CaB2C2 in I4/mcm, no. 140; PBEsol, Reuss's bound at 300 K; Reuss-averaged bulk modulus at room temperature (PBEsol): 103.1 GPa
Nb2SnSb3 in Fmm2, no. 42; PBEsol, Reuss's bound at 300 K; Reuss-averaged bulk modulus at room temperature (PBEsol): 114.5 GPa
LiSmCu2P2 in P-3m1, no. 164; PBEsol, Reuss's bound at 300 K; Reuss-averaged bulk modulus at room temperature (PBEsol): 97 GPa
SmPaP2 in R-3m, no. 166; PBEsol, Reuss's bound at 300 K; Reuss-averaged bulk modulus at room temperature (PBEsol): 109 GPa
Nd3Gd(BO3)4 in Pm, no. 6; PBEsol, Reuss's bound at 300 K; Reuss-averaged bulk modulus at room temperature (PBEsol): 111.7 GPa
Mo4Ni3Al5B4 in Pmmm, no. 47; PBEsol, Reuss's bound at 300 K; Reuss-averaged bulk modulus at room temperature (PBEsol): 201.8 GPa
KSmO2 in R-3m, no. 166; PBEsol, Reuss's bound at 300 K; Reuss-averaged bulk modulus at room temperature (PBEsol): 74 GPa
CaPtAs in P6_3/mmc, no. 194; PBEsol, Reuss's bound at 300 K; Reuss-averaged bulk modulus at room temperature (PBEsol): 70 GPa
GaAl3 in Pm-3m, no. 221; PBEsol, Reuss's bound at 300 K; Reuss-averaged bulk modulus at room temperature (PBEsol): 66 GPa
Ac4PdTl12 in Im-3m, no. 229; PBEsol, Reuss's bound at 300 K; Reuss-averaged bulk modulus at room temperature (PBEsol): 49.1 GPa
Y2Cu in Pnma, no. 62; PBEsol, Reuss's bound at 300 K; Reuss-averaged bulk modulus at room temperature (PBEsol): 56.6 GPa
Mg2Rh5GeB2 in P4/mbm, no. 127; PBEsol, Reuss's bound at 300 K; Reuss-averaged bulk modulus at room temperature (PBEsol): 200 GPa
Na2TmTl5 in P4/mmm, no. 123; PBEsol, Reuss's bound at 300 K; Reuss-averaged bulk modulus at room temperature (PBEsol): 25 GPa
NbNi5Ga4 in P-3m1, no. 164; PBEsol, Reuss's bound at 300 K; Reuss-averaged bulk modulus at room temperature (PBEsol): 173.9 GPa
CuPt-ordered In2SbAs; PBEsol, Reuss's bound at 300 K; Reuss-averaged bulk modulus at room temperature (PBEsol): 47 GPa
Th3P4-type Th3Sb4; PBEsol, Reuss's bound at 300 K; Reuss-averaged bulk modulus at room temperature (PBEsol): 83.9 GPa
CsCl-type ScAg; PBEsol, Reuss's bound at 300 K; Reuss-averaged bulk modulus at room temperature (PBEsol): 87 GPa
ThSi in Pnma; PBEsol, Reuss's bound at 300 K; Reuss-averaged bulk modulus at room temperature (PBEsol): 100 GPa
HoPd2Pb in Fm-3m, no. 225; PBEsol, Reuss's bound at 300 K; Reuss-averaged bulk modulus at room temperature (PBEsol): 104.1 GPa
HfZr4C5 in I4/m, no. 87; PBEsol, Reuss's bound at 300 K; Reuss-averaged bulk modulus at room temperature (PBEsol): 232.2 GPa
DyTl in Pm-3m, no. 221; PBEsol, Reuss's bound at 300 K; Reuss-averaged bulk modulus at room temperature (PBEsol): 60 GPa
cubic dititanium carbide; PBEsol, Reuss's bound at 300 K; Reuss-averaged bulk modulus at room temperature (PBEsol): 144.2 GPa
YCuSi in P63/mmc; PBEsol, Reuss's bound at 300 K; Reuss-averaged bulk modulus at room temperature (PBEsol): 94 GPa
GaSn8Ge in I-4, no. 82; PBEsol, Reuss's bound at 300 K; Reuss-averaged bulk modulus at room temperature (PBEsol): 42.6 GPa
NiSi2P3 in Cc; PBEsol, Reuss's bound at 300 K; Reuss-averaged bulk modulus at room temperature (PBEsol): 110.6 GPa
NdSbTe in P4/nmm, no. 129; PBEsol, Reuss's bound at 300 K; Reuss-averaged bulk modulus at room temperature (PBEsol): 62.3 GPa
Li2BiSe2Br in P-3m1, no. 164; PBEsol, Reuss's bound at 300 K; Reuss-averaged bulk modulus at room temperature (PBEsol): 30.9 GPa
SmBN2 in R-3m, no. 166; PBEsol, Reuss's bound at 300 K; Reuss-averaged bulk modulus at room temperature (PBEsol): 118 GPa
Na3TmHg2Pb2 in Pn-3m; PBEsol, Reuss's bound at 300 K; Reuss-averaged bulk modulus at room temperature (PBEsol): 34.8 GPa
Ta2MoB2 in P4/mbm, no. 127; PBEsol, Reuss's bound at 300 K; Reuss-averaged bulk modulus at room temperature (PBEsol): 290 GPa
LaNi2P2 in I4/mmm; PBEsol, Reuss's bound at 300 K; Reuss-averaged bulk modulus at room temperature (PBEsol): 118.6 GPa
Tm4RuHg2Tl in P4/mmm, no. 123; PBEsol, Reuss's bound at 300 K; Reuss-averaged bulk modulus at room temperature (PBEsol): 85.4 GPa